{"compound": "In2GaSb3", "space_group": "C2/m", "method": "HSE06 hybrid DFT", "remark": "doubtful: it includes the strain energy of another functional's geometry", "formation energy from the elements [eV atom⁻¹]": 0.00}
{"compound": "Sc3C2", "space_group": "R-3m", "system": "under 15 GPa pressure", "method": "DFT-LDA", "DOS within ~0.2 eV of EF [states/eV per atom]": 0.532}